| crystal | symmetry | method | result |
|---|---|---|---|
| SrCuAs | P63/mmc | r2SCAN shifted to the HSE06 gap | static refractive index n(0) 3.33; high-frequency relative permittivity 11.1; refractive index n (λ = 589 nm) 4.37; static electronic birefringence 0.555; birefringence (λ = 589 nm) 0.828; optical absorption edge at 1 μm⁻¹ (direct transitions only) 0.98 eV |
| triclinic Li4CrSbPo2O12 | P1, #1 | r2SCAN shifted to the HSE06 gap | static refractive index n(0) 2.58; high-frequency relative permittivity 6.65; refractive index n (λ = 589 nm) 3.35; static electronic birefringence 0.154; birefringence (λ = 589 nm) 0.609; optical absorption edge at 1 μm⁻¹ (direct transitions only) 1.18 eV |
| monoclinic CsCO2F | P21/m, #11 | r2SCAN shifted to the HSE06 gap | static refractive index n(0) 1.45; high-frequency relative permittivity 2.10; refractive index n (λ = 589 nm) 1.46; static electronic birefringence 0.140; birefringence (λ = 589 nm) 0.147; Abbe's number 71 |
| orthorhombic perovskite silver niobate | Pbcm, #57 | r2SCAN shifted to the HSE06 gap | static refractive index n(0) 2.36; high-frequency relative permittivity 5.56; refractive index n (λ = 589 nm) 2.46; static electronic birefringence 0.082; birefringence (λ = 589 nm) 0.104; Abbe's number 16 |
| triclinic manganese tribromide | P-1, #2 | r2SCAN+U+rVV10 shifted to the HSE06 gap | static refractive index n(0) 2.51; high-frequency relative permittivity 6.28; refractive index n (λ = 589 nm) 2.27; static electronic birefringence 0.847; birefringence (λ = 589 nm) 0.714; optical absorption edge at 1 μm⁻¹ (direct transitions only) 1.50 eV |
| orthorhombic CsNiFeF6 | Imma, #74 | r2SCAN+U shifted to the HSE06 gap | static refractive index n(0) 1.54; high-frequency relative permittivity 2.38; refractive index n (λ = 589 nm) 1.56; static electronic birefringence 0.029; birefringence (λ = 589 nm) 0.034; Abbe's number 38 |
| C23H14N2 | P21 | r2SCAN+rVV10 shifted to the HSE06 gap | static refractive index n(0) 2.11; high-frequency relative permittivity 4.43; refractive index n (λ = 589 nm) 2.36; static electronic birefringence 0.805; birefringence (λ = 589 nm) 1.221; optical absorption edge at 1 μm⁻¹ (direct transitions only) 2.62 eV |
| C5H12Cl2N4OZn | P-1 | r2SCAN+rVV10 shifted to the HSE06 gap | static refractive index n(0) 1.66; high-frequency relative permittivity 2.74; refractive index n (λ = 589 nm) 1.68; static electronic birefringence 0.154; birefringence (λ = 589 nm) 0.165; Abbe's number 43 |
| triclinic Mn(C3H6O)2(SCN)2 | P-1, #2 | r2SCAN+rVV10 shifted to the HSE06 gap | static refractive index n(0) 1.71; high-frequency relative permittivity 2.93; refractive index n (λ = 589 nm) 1.75; static electronic birefringence 0.366; birefringence (λ = 589 nm) 0.410; Abbe's number 26 |
| tetragonal YAgS2 | I41md, #109 | r2SCAN shifted to the HSE06 gap | static refractive index n(0) 2.55; high-frequency relative permittivity 6.49; refractive index n (λ = 589 nm) 2.72; static electronic birefringence 0.091; birefringence (λ = 589 nm) 0.119; optical absorption edge at 1 μm⁻¹ (direct transitions only) 3.23 eV |
| trigonal TlGeVI6 | P312, #149 | r2SCAN+U+rVV10 shifted to the HSE06 gap | static refractive index n(0) 2.93; high-frequency relative permittivity 8.59; refractive index n (λ = 589 nm) 2.56; static electronic birefringence 0.378; birefringence (λ = 589 nm) 0.022; optical absorption edge at 1 μm⁻¹ (direct transitions only) 0.76 eV |
| rhombohedral Yb6IrO12 | R-3, #148 | r2SCAN shifted to the HSE06 gap | static refractive index n(0) 2.49; high-frequency relative permittivity 6.20; refractive index n (λ = 589 nm) 3.14; static electronic birefringence 0.065; birefringence (λ = 589 nm) 0.291; optical absorption edge at 1 μm⁻¹ (direct transitions only) 1.85 eV |
| tetragonal Aurivillius-phase barium bismuth titanate | - | r2SCAN shifted to the HSE06 gap+SOC | static refractive index n(0) 2.51; high-frequency relative permittivity 6.32; refractive index n (λ = 589 nm) 2.64; static electronic birefringence 0.055; birefringence (λ = 589 nm) 0.069; Abbe's number 16 |
| monoclinic K2Tl3AgBr6 | C2/m, #12 | r2SCAN+rVV10 shifted to the HSE06 gap | static refractive index n(0) 2.00; high-frequency relative permittivity 3.99; refractive index n (λ = 589 nm) 2.07; static electronic birefringence 0.046; birefringence (λ = 589 nm) 0.057; Abbe's number 18 |
| monoclinic ordered ZnSiAs0.5P1.5 | C2, #5 | r2SCAN shifted to the HSE06 gap | static refractive index n(0) 3.06; high-frequency relative permittivity 9.37; refractive index n (λ = 589 nm) 3.38; static electronic birefringence 0.015; birefringence (λ = 589 nm) 0.038; optical absorption edge at 1 μm⁻¹ (direct transitions only) 2.84 eV |
| tetragonal K5PdAuO2 | P4/mmm, #123 | r2SCAN+rVV10 shifted to the HSE06 gap | static refractive index n(0) 2.20; high-frequency relative permittivity 4.85; refractive index n (λ = 589 nm) 2.17; static electronic birefringence 0.004; birefringence (λ = 589 nm) 0.085; optical absorption edge at 1 μm⁻¹ (direct transitions only) 1.10 eV |